With r²SCAN, we obtain for the C3HfNbTa(11-20) surface (P3m1) (t_film = 6.4 Å) a work function of 3.86 eV.